DFT results

According to r2SCAN+rVV10, the reaction Si-O + H2O → Si-OH + H-O of one molecule with one Si-O bond in Al$_{2}$SiO$_{5}$ (amorphous) (at one 1.57 Å bond picked for a low transition state, with the attacked Si bonded to 4 O, and the leaving O to 1 Si and 1 Al at an angle of 147° to the bond, in the product) (remark: a learned potential made the glass; other bonds change too; the attacked bond doesn't fully break) has a distance from the attacked Si to the leaving O of 1.69 Å, a distance from the attacked Si to the molecule's O of 1.90 Å, a distance from the molecule's O to the transferred H of 2.67 Å and a distance from the leaving O to the transferred H of 1.01 Å. At the r2SCAN+rVV10 level, the reaction Si-O + H2O → Si-OH + H-O of one molecule with one Si-O bond in SiO$_{2}$ (amorphous) (one site picked for a low TS, d(Si–O) = 1.63 Å, CN(attacked Si) = 4 O, CN(leaving O) = 2 Si, θ(Si–O–Si) = 117°, pre-reactive complex) (remark: a learned potential made the glass) shows a distance from the attacked Si to the leaving O of 1.63 Å, a distance from the attacked Si to the molecule's O of 3.79 Å, a distance from the molecule's O to the transferred H of 0.97 Å and a distance from the leaving O to the transferred H of 2.43 Å. At the r2SCAN+rVV10 level, the reaction Si-O + HCl → Si-Cl + H-O of one molecule with one Si-O bond in SiCO glass without hydrogen (carbon content 9 at.%, represented by Si$_{42}$C$_{10}$O$_{64}$) (at one 1.68 Å bond picked for a low product, with the attacked Si bonded to 3 O and 1 C, and the leaving O to 2 Si at an angle of 125° to the bond, in the product) (remark: the glass is a bond-switching model) shows a distance from the attacked Si to the leaving O of 3.62 Å, a distance from the attacked Si to the molecule's Cl of 2.06 Å, a distance from the molecule's Cl to the transferred H of 2.12 Å and a distance from the leaving O to the transferred H of 0.97 Å. According to r2SCAN+rVV10, the reaction Si-O + CH3OH → Si-OCH3 + H-O of one molecule with one Si-O bond in organosilicate glass (SiCOH) with two methyl groups to three Si (modelled as Si27C18O45H54) (at one 1.62 Å bond picked as typical, with the attacked Si bonded to 4 O, and the leaving O to 2 Si at an angle of 145° to the bond, with the molecule beside it, before it reacts) (remark: the glass is a bond-switching model) has a distance from the attacked Si to the leaving O of 1.62 Å, a distance from the attacked Si to the molecule's O of 5.14 Å, a distance from the molecule's O to the transferred H of 0.97 Å and a distance from the leaving O to the transferred H of 5.62 Å. According to r2SCAN+rVV10, the reaction Si-O + HCl → Si-Cl + H-O of one molecule with one Si-O bond in fluorosilicate glass (SiOF) with 7 atomic percent fluorine (model composition Si$_{36}$F$_{8}$O$_{68}$) (pre-reaction complex at one representative 1.6 Å Si–O bond, attacked Si coordinated by 3 O and 1 F, leaving O by 2 Si, Si–O–Si angle 136°) (remark: the glass is a bond-switching model) has a distance from the attacked Si to the leaving O of 1.60 Å, a distance from the attacked Si to the molecule's Cl of 3.23 Å, a distance from the molecule's Cl to the transferred H of 1.30 Å and a distance from the leaving O to the transferred H of 2.70 Å. At the r2SCAN+rVV10 level, the reaction Si-O + H2 → Si-H + H-O of one molecule with one Si-O bond in OSG (SiCOH) with a Si-CH$_{2}$-Si to Si-O-Si ratio of 1:3 (Si$_{32}$C$_{16}$O$_{48}$H$_{32}$ cell) (at one 1.62 Å bond picked for a low product, with the attacked Si bonded to 4 O, and the leaving O to 2 Si at an angle of 162° to the bond, with the molecule beside it, before it reacts) (remark: the glass is a bond-switching model) shows a distance from the attacked Si to the leaving O of 1.62 Å, a distance from the attacked Si to the molecule's attacking H of 3.91 Å, a distance from the molecule's attacking H to the transferred H of 0.74 Å and a distance from the leaving O to the transferred H of 2.99 Å. According to r2SCAN+rVV10, the reaction Si-O + H2O → Si-OH + H-O of one molecule with one Si-O bond in SiOCN (amorphous, 11 at% H, model formula Si$_{40}$O$_{40}$N$_{18}$C$_{10}$H$_{14}$) (at one 1.66 Å bond picked as typical, with the attacked Si bonded to 2 O, 1 N and 1 C, and the leaving O to 2 Si at an angle of 120° to the bond, in the product) (remark: the glass is a bond-switching model; the attacked bond doesn't fully break) has a distance from the attacked Si to the leaving O of 1.91 Å, a distance from the attacked Si to the molecule's O of 1.68 Å, a distance from the molecule's O to the transferred H of 2.53 Å and a distance from the leaving O to the transferred H of 0.97 Å. According to r2SCAN+rVV10, the reaction Si-O + H2 → Si-H + H-O of one molecule with one Si-O bond in a-SiO$_{2}$ (1 OH per 6 Si, Si$_{36}$O$_{75}$H$_{6}$ supercell) (post-reaction structure for one scissile bond (1.64 Å, chosen for a low TS), attacked Si center bound to 4 O, leaving-group O to 2 Si at 120° to the scissile bond) (remark: the glass is a bond-switching model) has a distance from the attacked Si to the leaving O of 2.81 Å, a distance from the attacked Si to the molecule's attacking H of 1.45 Å, a distance from the molecule's attacking H to the transferred H of 2.75 Å and a distance from the leaving O to the transferred H of 0.97 Å. According to r2SCAN+rVV10, the reaction Si-O + H2 → Si-H + H-O of one molecule with one Si-O bond in HfSiO$_{4}$ (amorphous) (final state, one representative site with initial d(Si–O) = 1.61 Å and ∠Si–O–Si = 136°, attacked Si neighbors 4 O, leaving O neighbors 2 Si) (remark: a learned potential made the glass; other bonds change too; the attacked bond doesn't fully break) has a distance from the attacked Si to the leaving O of 2.04 Å, a distance from the attacked Si to the molecule's attacking H of 1.47 Å, a distance from the molecule's attacking H to the transferred H of 3.07 Å and a distance from the leaving O to the transferred H of 0.98 Å. At the r2SCAN+rVV10 level, the reaction Si-O + H2O → Si-OH + H-O of one molecule with one Si-O bond in amorphous Na2Si2O5 (at one 1.57 Å bond picked for a low transition state, with the attacked Si bonded to 4 O, and the leaving O to 1 Si and 3 Na at angles of 119°, 119° and 120° to the bond, in the product) (remark: a learned potential made the glass; other bonds change too; the attacked bond doesn't fully break) shows a distance from the attacked Si to the leaving O of 1.67 Å, a distance from the attacked Si to the molecule's O of 1.81 Å, a distance from the molecule's O to the transferred H of 2.16 Å and a distance from the leaving O to the transferred H of 0.99 Å. According to r2SCAN+rVV10, the reaction Si-O + HF → Si-F + H-O of one molecule with one Si-O bond in Zn$_{2}$SiO$_{4}$ (amorphous) (at one 1.63 Å bond picked as typical, with the attacked Si bonded to 4 O, and the leaving O to 1 Si and 2 Zn at angles of 122° and 129° to the bond, in the product) (remark: a learned potential made the glass; other bonds change too) has a distance from the attacked Si to the leaving O of 3.21 Å, a distance from the attacked Si to the molecule's F of 1.61 Å, a distance from the molecule's F to the transferred H of 2.21 Å and a distance from the leaving O to the transferred H of 0.98 Å. According to r2SCAN+rVV10, the reaction Si-O + HF → Si-F + H-O of one molecule with one Si-O bond in P2O5-SiO2 glass with an atomic ratio Si:P of 8:1 (model composition Si$_{32}$P$_{4}$O$_{74}$) (at one 1.63 Å bond picked for a low product, with the attacked Si bonded to 4 O, and the leaving O to 2 Si at an angle of 156° to the bond, in the product) (remark: the glass is a bond-switching model) has a distance from the attacked Si to the leaving O of 4.03 Å, a distance from the attacked Si to the molecule's F of 1.59 Å, a distance from the molecule's F to the transferred H of 2.11 Å and a distance from the leaving O to the transferred H of 0.96 Å. According to r2SCAN+rVV10, the reaction Si-O + HF → Si-F + H-O of one molecule with one Si-O bond in carbon-doped oxide (SiCOH) with one CH3 for every three Si (amorphous Si$_{30}$C$_{10}$O$_{55}$H$_{30}$ model) (final state, one representative site with initial d(Si–O) = 1.6 Å and ∠Si–O–Si = 164°, attacked Si neighbors 4 O, leaving O neighbors 2 Si) (remark: the glass is a bond-switching model) has a distance from the attacked Si to the leaving O of 3.27 Å, a distance from the attacked Si to the molecule's F of 1.58 Å, a distance from the molecule's F to the transferred H of 2.89 Å and a distance from the leaving O to the transferred H of 0.97 Å. According to r2SCAN+rVV10, the reaction Si-O + NH3 → Si-NH2 + H-O of one molecule with one Si-O bond in MgSiO$_{3}$ (amorphous) (final state, one representative site with initial d(Si–O) = 1.63 Å and ∠Si–O–Si = 125°, attacked Si neighbors 4 O, leaving O neighbors 2 Si) (remark: a learned potential made the glass; other bonds change too) has a distance from the attacked Si to the leaving O of 3.37 Å, a distance from the attacked Si to the molecule's N of 1.77 Å, a distance from the molecule's N to the transferred H of 2.54 Å and a distance from the leaving O to the transferred H of 0.97 Å. At the r2SCAN+rVV10 level, the reaction Si-O + HF → Si-F + H-O of one molecule with one Si-O bond in borophosphosilicate glass with three B and two P to 14 Si (modelled as Si28B6P4O75) (at one 1.61 Å bond picked for a low product, with the attacked Si bonded to 4 O, and the leaving O to 1 B and 1 Si at an angle of 130° to the bond, in the product) (remark: the glass is a bond-switching model) shows a distance from the attacked Si to the leaving O of 5.20 Å, a distance from the attacked Si to the molecule's F of 1.58 Å, a distance from the molecule's F to the transferred H of 4.38 Å and a distance from the leaving O to the transferred H of 0.97 Å. According to r2SCAN+rVV10, the reaction Si-O + HBr → Si-Br + H-O of one molecule with one Si-O bond in carbon-doped oxide (SiCOH) with one CH3 per Si (amorphous Si$_{22}$C$_{22}$O$_{33}$H$_{66}$ model) (at one 1.65 Å bond picked for a low product, with the attacked Si bonded to 3 O and 1 C, and the leaving O to 2 Si at an angle of 128° to the bond, with the molecule beside it, before it reacts) (remark: the glass is a bond-switching model) has a distance from the attacked Si to the leaving O of 1.65 Å, a distance from the attacked Si to the molecule's Br of 4.31 Å, a distance from the molecule's Br to the transferred H of 1.43 Å and a distance from the leaving O to the transferred H of 4.80 Å. According to r2SCAN+rVV10, the reaction Si-O + HF → Si-F + H-O of one molecule with one Si-O bond in non-crystalline SiOₓ of composition x = 1.5 (Si$_{44}$O$_{66}$ cell) (at one 1.65 Å bond picked for a low transition state, with the attacked Si bonded to 3 O and 1 Si, and the leaving O to 2 Si at an angle of 136° to the bond, in the product) (remark: the glass is a bond-switching model) has a distance from the attacked Si to the leaving O of 3.49 Å, a distance from the attacked Si to the molecule's F of 1.62 Å, a distance from the molecule's F to the transferred H of 1.79 Å and a distance from the leaving O to the transferred H of 0.96 Å. According to r2SCAN+rVV10, the reaction Si-O + H2O → Si-OH + H-O of one molecule with one Si-O bond in Si$_{4}$O$_{5}$N$_{2}$ (amorphous) (after reaction at a typical Si–O bond with length 1.62 Å and Si–O–Si angle 124°, attacked Si initially having 3 O and 1 N neighbors, leaving O having 2 Si) (remark: a learned potential made the glass; the attacked bond doesn't fully break) has a distance from the attacked Si to the leaving O of 1.97 Å, a distance from the attacked Si to the molecule's O of 1.67 Å, a distance from the molecule's O to the transferred H of 3.24 Å and a distance from the leaving O to the transferred H of 0.98 Å.